Crystal	Space group	Case	Theory	Remark	Defect formation energy [eV]
In7GaAs6Sb2	Pm, monoclinic	neutral In-site vacancy (site 2 of 7), 32-site supercell, all Δμ = 0 relative to the elemental phases	HSE06	doubtful: it includes the strain energy of another functional's geometry	3.4
TiSi4C5	I-4, tetragonal	neutral Si-on-C antisite defect (next to 4 Si), 40-site supercell, all Δμ = 0 relative to the elemental phases	MACE-MPA-0 (machine-learned potential)	-	2.2
Ba6AgN	R-3, rhombohedral	neutral Ag-site vacancy, 32-site supercell, all Δμ = 0 relative to the elemental phases	r²SCAN	-	0.4
VPt3Se8	P2/m, monoclinic	neutral Se-on-Pt antisite defect (site 2 of 3), 24-site supercell, all Δμ = 0 relative to the elemental phases	r2SCAN+rVV10	doubtful: it includes the strain energy of another functional's geometry	2.1
Ca2Au3Sn2	C2/m, monoclinic	neutral Ca-site vacancy (next to 7 Au, 1 Ca and 6 Sn), 42-site supercell, all Δμ = 0 relative to the elemental phases	r²SCAN	doubtful	2.6
LuPtSn	P31m, trigonal	neutral Lu-site vacancy, 27-site supercell, all Δμ = 0 relative to the elemental phases	HSE06	doubtful: it includes the strain energy of another functional's geometry	3.8
Cs2SnCl6	P-3m1, trigonal	neutral Cl-site vacancy, 27-site supercell, all Δμ = 0 relative to the elemental phases	HSE06	-	2.2
Y3Zn2Al7	R-3m, rhombohedral	neutral Y-site vacancy (20-fold site), 48-site supercell, all Δμ = 0 relative to the elemental phases	PET-OMAD-S (machine-learned potential)	-	3.0
Rb2FeI4	P21, monoclinic	neutral I-site vacancy (site 3 of 4), 28-site supercell, all Δμ = 0 relative to the elemental phases	r2SCAN+rVV10	doubtful: it includes the strain energy of another functional's geometry	2.8
SrRh6SbAs3	P-6m2, hexagonal	neutral Rh-site vacancy (4-fold site), 33-site supercell, all Δμ = 0 relative to the elemental phases	PBEsol	-	0.7
Sc4InAlN6	Pmm2, orthorhombic	neutral Sc-on-Al antisite defect, 48-site supercell, all Δμ = 0 relative to the elemental phases	r²SCAN	-	-2.1
NbVC	C2/m, monoclinic	neutral vanadium-on-Nb antisite defect, 36-site supercell, all Δμ = 0 relative to the elemental phases	LDA	doubtful: it includes the strain energy of another functional's geometry	0.2